DFT results

When non-crystalline HfO0.839N0.774 is calculated with r2SCAN+rVV10 (remark: a learned potential made the glass), the electronic dielectric constant is 6.05 and the static dielectric constant (electronic + ionic) is 26.9.

When non-crystalline 47.1In2O3–32.4ZnO–20.6SnO2 (mol%) is calculated with r2SCAN+rVV10 (remark: a learned potential made the glass), the electronic dielectric constant is 4.46 and the static dielectric constant (electronic + ionic) is 15.6.

We ran r2SCAN+rVV10 on non-crystalline 46.1ZrO2–41.6HfO2–12.4La2O3 (mol%) (remark: a learned potential made the glass) and found that its electronic dielectric constant is 4.39 and its static dielectric constant (electronic + ionic) is 21.8.

We ran r2SCAN+rVV10 on non-crystalline 64.5SiO2–35.5Na2O (mol%) (remark: a learned potential made the glass; the cells have voids) and found that its electronic dielectric constant is 2.22 and its static dielectric constant (electronic + ionic) is 6.27.

We ran r2SCAN+rVV10 on non-crystalline 89ZrO2–4.7Ta2O5–6.3SiO2 (mol%) (remark: a learned potential made the glass) and found that its electronic dielectric constant is 4.67 and its static dielectric constant (electronic + ionic) is 22.9.

When non-crystalline 65.5In2O3–16.4Ga2O3–18.2ZnO (mol%) is calculated with r2SCAN+rVV10 (remark: a learned potential made the glass), the electronic dielectric constant is 4.36 and the static dielectric constant (electronic + ionic) is 15.2.

We ran r2SCAN+rVV10 on non-crystalline Al0.7Si0.3O0.842N0.538 (remark: a learned potential made the glass) and found that its electronic dielectric constant is 3.31 and its static dielectric constant (electronic + ionic) is 8.86.

We ran r2SCAN+rVV10 on non-crystalline 70.1SiO2–26B2O3–3.9Li2O (mol%) (remark: a learned potential made the glass) and found that its electronic dielectric constant is 2.21 and its static dielectric constant (electronic + ionic) is 4.02.

When non-crystalline 57HfO2–23TiO2–20MgO (mol%) is calculated with r2SCAN+rVV10 (remark: a learned potential made the glass), the electronic dielectric constant is 4.31 and the static dielectric constant (electronic + ionic) is 18.5.

When non-crystalline 80TeO2–20Li2O (mol%) is calculated with r2SCAN+rVV10 (remark: a learned potential made the glass), the electronic dielectric constant is 4.07 and the static dielectric constant (electronic + ionic) is 21.1.

When non-crystalline 84SiO2–16TiO2 (mol%) is calculated with r2SCAN+rVV10 (remark: a learned potential made the glass), the electronic dielectric constant is 2.41 and the static dielectric constant (electronic + ionic) is 4.68.

When non-crystalline 41.8La2O3–44HfO2–7.1ZrO2–7.1TeO2 (mol%) is calculated with r2SCAN+rVV10 (remark: a learned potential made the glass), the electronic dielectric constant is 4.27 and the static dielectric constant (electronic + ionic) is 23.6.

When non-crystalline As31Ge16Se53 is calculated with r2SCAN+rVV10 (remark: a learned potential made the glass), the electronic dielectric constant is 7.86 and the static dielectric constant (electronic + ionic) is 11.1.

We ran r2SCAN+rVV10 on non-crystalline Ga25Ge14Se61 (remark: a learned potential made the glass) and found that its electronic dielectric constant is 7.05 and its static dielectric constant (electronic + ionic) is 12.0.

We ran r2SCAN+rVV10 on non-crystalline 25La2O3–43.7SrO–21.2ZrO2–10HfO2 (mol%) (remark: a learned potential made the glass) and found that its electronic dielectric constant is 3.93 and its static dielectric constant (electronic + ionic) is 21.0.

When non-crystalline Si0.94Mg0.06O0.384N1.038 is calculated with r2SCAN+rVV10 (remark: a learned potential made the glass), the electronic dielectric constant is 3.56 and the static dielectric constant (electronic + ionic) is 7.69.